Computed values

* LaAg$_{2}$GeSi (I4mm), biaxially strained by -1.2% in the (001) plane: TPSS density of states within about 0.2 eV of the Fermi energy 0.245 states/eV per atom
* TiPtZn (P4mm): SOGGA density of states within about 0.2 eV of the Fermi energy 0.798 states/eV per atom
* triiron aluminide (Fm$\bar{3}$m), +2% biaxial strain in (001), no Poisson relaxation: r2SCAN+SOC density of states within about 0.2 eV of the Fermi energy 0.815 states/eV per atom, highest spin magnetic moment among all atomic sites 2.695 μ_B, magnitude of the largest atomic orbital magnetic moment 0.062 μ_B; vs observed: unstrained Fe3Al (Fm-3m): ordered moment 2.2 μB (for Fe, Fe_I site with eight Fe neighbours, ordered compound)
* orthorhombic AgCoIn₂Bi₂ (F222): HSE06 (remark: doubtful: it relaxed to a cell whose proportions differ from the given one's by over 8%) density of states within about 0.2 eV of the Fermi energy 0.343 states/eV per atom, degree of spin polarisation around E$_{F}$ -4.70 %, highest spin magnetic moment among all atomic sites 2.009 μ_B